Computed values

When Ga2SnTe (space group No. 160) is calculated with r2SCAN+rVV10, the atomic volume is 29.7 Å³ per atom.
When YMn2Al2C (space group No. 123) (spin-unpolarized) is calculated with r²SCAN, the atomic volume is 13.9 Å³ per atom.
When Fe7CoAlSn (space group No. 160) is calculated with r²SCAN, the largest atomic magnetic moment is 2.88 μ_B, the saturation magnetisation μ_0M_s is 1.79 T, the modulus of the electron spin polarization P(EF) is 53 % and the energy advantage of parallel spin alignment over the best alternative arrangement is 34 meV per magnetic atom.
When MoMn3As3 (space group No. 63) is calculated with r2SCAN+rVV10, the computed bandgap is 0.00 eV.
When ScHf2N (space group No. 12) is calculated with r²SCAN, the atomic volume is 17.0 Å³ per atom.
When Cr2SbO6 (space group No. 136) is calculated with r2SCAN+U (remark: not an altermagnet), the current spin polarization P (maximized over direction) is 0.00 %, the max. AM spin splitting is 0.00 eV and the avg. altermagnetic splitting ΔE_avg is 0.000 eV.
We ran r²SCAN on CaMgTe2 (space group R-3m) and found that its ΔEf is -1.44 eV/atom.
Experiment gives BiFeO3 (R3c) a density of 8.38 g/cm³ (bulk). When BiFeO3 (space group No. 7) is calculated with r2SCAN+U, the calculated density is 7.45 g/cc.
When AlO(NO3) (space group Pbca) is calculated with r2SCAN+rVV10, the atomic volume is 10.5 Å³ per atom.
We ran r2SCAN+U on YMo3O6 (space group No. 206) and found that its stabilisation energy of non-collinear magnetic order with respect to the lowest-energy collinear order is 0.8 meV per magnetic atom, its stabilisation energy of non-collinear magnetic order at fixed crystal structure is 2.1 meV per magnetic atom, its noncoplanar stabilization energy relative to the most stable coplanar or collinear spin configuration is 0.4 meV per magnetic atom, its energy gain of the lowest magnetic state found (collinear or noncollinear) over the trial's own order is 0.8 meV per magnetic atom, its angle between moments on the nearest non-collinearly aligned neighbours is 120 degrees and its resultant moment per magnetic site with spin orientations relaxed is 0.00 μ_B.
We ran HSE on KNbF6 (space group Fm-3m) and found that its computed smallest valence-to-conduction band separation at the same k-point is 7.75 eV.
When cubic K2SiH6 is calculated with r²SCAN, the bulk elastic modulus is 21 GPa.